First-principles data

1. Al₃CoTa₂ (R3̄m), (011̄2) surface, top layer a half layer of Ta, then CoAl: DFT-r2SCAN work function Φ 4.2 eV
2. CrRhAs (P-62m), (10-10) surface, ending in CrRhAs over Rh: DFT-r2SCAN work function Φ 4.6 eV
3. FeSi₂Y (P2₁/m), (001) surface, top layer Si, then Y: DFT-r2SCAN surface energy σ 1.6 J/m²
4. AgAsO₆Te (P3̄1c), N on the O site: DD-RSH-CAM E(0/−) - E_VBM 2.21 eV, E_CBM - E(0/−) 1.61 eV
5. SiTe2 (Ibam), (010) surface, ending in Te over Si: r2SCAN+rVV10 displacement of surface tellurium atoms away from the middle of the slab 0.10 Å
6. AlSe₅Sr₂Tb (Cmc2₁), Mg on the Al site: r2SCAN+rVV10 with HSE06 band edges no. of unpaired electrons for defect charge +1 0.00, no. of unpaired electrons for defect charge 0 1, no. of unpaired electrons for defect charge -1 0.00
7. ITaTe₄ (P1̄), Te vacancy, crystallographic site 2i, (x, y, z) = (0.12, 0.33, 0.67): r2SCAN+rVV10 with HSE06 band edges (remark: further charges may be stable) E(2+/0) - E_VBM 0.30 eV, E_CBM - E(2+/0) 0.38 eV, E(0/2−) - E_VBM 0.60 eV, E_CBM - E(0/2−) 0.07 eV
8. Sc6As5Te (C2/m), (131) surface, ending in Sc over Sc4As5Te: DFT-r2SCAN tensile surface stress τ averaged over in-plane directions 1.8 N/m
9. Ba₆N₆OOs₂ (R3̄), (0001) surface, top layer Ba₃OsN₃, then O: DFT-r2SCAN displacement of surface barium atoms away from the middle of the slab -0.08 Å, displacement of surface nitrogen atoms away from the middle of the slab -0.16 Å, displacement of surface osmium atoms away from the middle of the slab -0.20 Å
10. Ba₅O₆Sr (C2/m), (010) surface, top layer Ba₂O₂, then BaSrO₂, from the bulk band edges: DFT-HSE06 electron affinity 0.0 eV
11. BaCuTe₃Y (Cmcm), (130) surface, top layer Cu, then Ba: r2SCAN+rVV10 tensile surface stress τ averaged over in-plane directions 0.6 N/m
12. rutile germanium dioxide (P4₂/mnm), F on the O site paired with a Ge vacancy: DFT-HSE06 (remark: F_O–v_Ge can rearrange into a lower defect) metastable E(−/2−) - E_VBM 1.33 eV, metastable E_CBM - E(−/2−) 2.41 eV
13. Al₂BLaRu₂ (P4/mmm), neutral B vacancy, at the B-rich extreme: DFT-r2SCAN formation energy of the unrelaxed defect 2.40 eV, ΔM_tot 0.0 μ_B
14. InGaZnO4 (P2/m), Sn on Ga's site next to a vacancy of In, an ordered alloy: DFT-r2SCAN (remark: Sn_Ga–v_In(-2) can rearrange into a lower defect; Sn_Ga–v_In can rearrange into a lower defect) pair binding energy (Sn_Ga⁺ + V_In³⁻ -> (Sn_Ga–V_In)²⁻, isolated defects minus complex) 0.95 eV
15. Bi₂Sb₂Te₃ (R3̄m), random solid solution: r2SCAN+rVV10 alloy mixing energy E_mix 5.1 meV per atom, enthalpic interaction parameter 0.035 eV per shared site, volumetric mass density 7.38 g cm⁻³, deviation from Vegard's law, (V − V_Vegard)/V_Vegard 0.5 %
16. Al2S3 (R-3c), (01-12) surface, ending in S over Al: DFT-r2SCAN tensile surface stress τ averaged over in-plane directions 1.1 N/m
17. antifluorite K2PtCl6 (Fm-3m), Ba on K's site: r2SCAN+rVV10 with HSE06 band edges (remark: further charges may be stable) FWHM at room temperature of the luminescence from hole capture by a centre of charge 0 0.54 eV
18. O₄TiV₂ (Fd3̄m), (111) surface, top layer a half layer of V, then 4 O, from the bulk band edges: r2SCAN+U electron affinity 1.9 eV
19. Ca2BiF (P21/c), Sm on Ca's site, site 4e at 0.36 0.51 0.22, in the growth that favours it most: r2SCAN+rVV10 with HSE06 band edges defect formation energy at the valence band maximum (q = +1) -0.43 eV, defect formation energy at the valence band maximum (q = 0) 1.01 eV, defect formation energy at the valence band maximum (q = -1) 2.59 eV, defect formation energy at the valence band maximum (q = -2) 4.53 eV
20. ScOCl (Pmmn), O vacancy, in the growth that favours it most: r2SCAN+rVV10 with HSE06 band edges energy of defect formation with the Fermi level at the gap centre -0.25 eV
21. BiSb₇Te₁₂ (C2/m), Bi antisite on the Sb site, Wyckoff position 8j (0.15, 0.38, 0.19), chemical potential limit giving the lowest defect formation energy: r2SCAN+rVV10 with HSE06 band edges defect formation energy at the valence band maximum (q = 0) 0.00 eV
22. CsSH (cesium hydrosulfide) (I4/m), (110) surface, top layer a half layer of Cs₂S₂, then H: r2SCAN+rVV10 tensile surface stress τ averaged over in-plane directions 0.3 N/m
23. Zr2TiAl (Fm-3m), (111) surface, ending in half a plane of Ti over Zr: DFT-r2SCAN work function Φ 3.3 eV
24. AsCa₄OP (I4mm), As vacancy: DFT-HSE06 (remark: further charges may be stable) E(3+/2+) - E_VBM 0.20 eV, E_CBM - E(3+/2+) 1.83 eV, E(2+/+) - E_VBM 0.93 eV, E_CBM - E(2+/+) 1.10 eV, E(+/0) - E_VBM 2.03 eV, E_CBM - E(+/0) 0.00 eV
25. AlCdSSb (R3m), Mg on the Al site, in the growth limit that most favours this defect: r2SCAN+rVV10 with HSE06 band edges defect formation energy at the valence band maximum (q = 0) 2.30 eV, defect formation energy at the valence band maximum (q = -1) 2.35 eV
26. B₃Mo₃Rh (Cmcm), neutral Rh vacancy, at the Rh-rich extreme: DFT-r2SCAN formation energy of the unrelaxed defect 2.20 eV, ΔM_tot 0.0 μ_B
27. reidite (ZrSiO4) (I41/a), (110) surface, ending in 2 O over ZrSi, from the bulk band edges: DFT-r2SCAN ionization potential (IP) 7.7 eV
28. Sr4Zr3TiO12 (P-1), Zr on Sr's site, site 2i at 0.5 0.98 0.74: r2SCAN with HSE06 band edges (remark: further charges may be stable) FWHM at room temperature of the luminescence from hole capture by a centre of charge +1 0.68 eV
29. Mg2CdO3 (P-3m1), Fe on Mg's site: DFT-HSE06 E(2+/+) - E_VBM 0.17 eV, E_CBM - E(2+/+) 3.48 eV, E(+/0) - E_VBM 2.69 eV, E_CBM - E(+/0) 0.95 eV
30. monoclinic indium monoselenide (C2/m), N on the Se site, in the growth limit that most favours this defect: r2SCAN+rVV10 with HSE06 band edges energy of defect formation with the Fermi level at the gap centre 2.38 eV
31. ordered BeGeAs₀.₅P₁.₅ (C2), interstitial H: r2SCAN with HSE06 band edges E(+/−) - E_VBM 1.11 eV, E_CBM - E(+/−) 0.37 eV
32. BaMg(CO₃)₂ (barium magnesium carbonate) (R3̄), Li on the Mg site: DD-RSH-CAM (remark: further charges may be stable) E(0/−) - E_VBM 2.06 eV, E_CBM - E(0/−) 6.97 eV